First-principles data

r2SCAN molecular dynamics run on Si(100)-(2×1), with one Cl on each dimer atom, then modified (Cl replaced by F: 0.8 per nm²), recoil ejection of SiF from the surface, kick along the outward normal to the group SiF as a whole, which has 3 Si-Si bonds to the surface and whose Si lies 1.95 Å below the highest atom, 1.18 nm² cell at 0 K, one trajectory after a recoil of 8.288 eV finished: perpendicular kinetic energy E_⊥ of SiF at 9.09 fs = 7.29 eV, perpendicular kinetic energy E_⊥ of SiF at 19.07 fs = 5.12 eV, perpendicular kinetic energy E_⊥ of SiF at 31.17 fs = 3.12 eV, perpendicular kinetic energy E_⊥ of SiF at 46.39 fs = 2.39 eV, perpendicular kinetic energy E_⊥ of SiF at 64.98 fs = 1.89 eV, perpendicular kinetic energy E_⊥ of SiF at 82.83 fs = 1.45 eV